Calculations on Mn8CoNiPt6 in Ama2 with r2SCAN meta-GGA yield a volume of 14.0 A^3/atom.
Calculations on CoMn4N4 in I4/m with r2SCAN meta-GGA yield a volume of 9.4 A^3/atom.
Calculations on PtPb (10-10) in P6_3/mmc with r2SCAN meta-GGA (remark: on (10−10), nearest to Pb and Pt) yield a r2SCAN H2S* dissociation barrier of 0.24 eV, a TS energy for H2S bond scission calculated with the r2SCAN meta-GGA of -0.02 eV and an adsorption energy ΔE_ads of H2S dissociated into neighboring fragments, calculated with r2SCAN of -0.67 eV.
Calculations on Ba3SiO5 in I4/mcm with r²SCAN, with faces that a learned potential relaxed and DFT didn't yield an E_f (5 nm NP, from slabs relaxed by MLIP, not DFT) of -3.031 eV atom⁻¹.
Calculations on CsLi2Sb in Cmcm with r²SCAN+rVV10 yield a heat of formation of -0.66 eV atom⁻¹.
Calculations on AgIn2PN4 in Pmn21 with DD-RSH-CAM with spin-orbit coupling yield a computed Eg^dir − Eg (DD-RSH-CAM) of 0.59 eV.
With r²SCAN+rVV10, we obtain for Zr4NbMo12SbO48 in P31m a bulk modulus of 41 GPa.
With r²SCAN+D4, we obtain for (CH4)(S8) in P4/n a volume of 19.2 A^3/atom.
Calculations on SrFeSi4O10 in P4/ncc with r²SCAN+U (remark: the magnetic order is undecided) yield a site magnetic moment (max.) of 3.45 μB, a net magnetization of 0.21 T and a ferromagnetic stabilization energy relative to the lowest competing magnetic order of 0.0 meV per magnetic atom.
Calculations on Li2Sr4(O2)5 (20-1) in P2_1/c with r2SCAN meta-GGA yield a surface energy per unit area of 0.49 J m-2.
Calculations on Na3TlF6 in P2_1/c with r²SCAN+rVV10 yield a volume of 13.6 A^3/atom.
With r2SCAN meta-GGA, we obtain for the (101) surface of LaYPd6 in P4/mmm a work function of 3.64 eV.
With r²SCAN+D4, we obtain for TiVTe4 in P2/m an exfoliation energy of 18.1 meV/Å² and an E_exf (no vdW term) of 5.8 meV/Å².
Calculations on Sn2GeS3 in Pnma with HSE06 hybrid DFT yield a computed direct band gap of 1.61 eV and a computed band-gap energy (incl. SOC) of 1.13 eV.
With r2SCAN meta-GGA, we obtain for Al8F25 (201) in P-42m (remark: may be polar) a surface energy per unit area of 0.89 J m-2.
Calculations on V2MoO8 in P2_1/m with r²SCAN+U yield a bulk modulus of 48 GPa.